Computed values

Task: estimate the PBEsol result for Mg2ZnAl2 [P2/m, monoclinic].
Answer: atomic volume 18 A^3/atom

Task: estimate the MEAM (force field) result for Fe2Ni [Immm, orthorhombic] (remark: doubtful: it relaxed to a cell whose proportions differ from the given one's by over 8%).
Answer: atomic volume 12 A^3/atom

Q: What does PBEsol give for Cd2SiGeP3As [P1, triclinic]?
A: The atomic volume is 22 A^3/atom.

Task: estimate the PBEsol result for PtAu2Fe4 [Cmmm, orthorhombic].
Answer: atomic volume 14 A^3/atom

Q: What does PET-MAD-S 1.6+D3(BJ) (machine-learned potential) give for Sn3ZrS4Se4 [P2/m, monoclinic]?
A: The atomic volume is 25 A^3/atom.

Task: estimate the PBEsol result for Zr8NiPtGa2 [P422].
Answer: atomic volume 19 A^3/atom

Q: What does r2SCAN give for CaZnOS [Cmc21]?
A: The atomic volume is 17 A^3/atom.

Task: estimate the r2SCAN result for In4B3P7 [Imm2, orthorhombic] (P = 12 GPa).
Answer: atomic volume 17 A^3/atom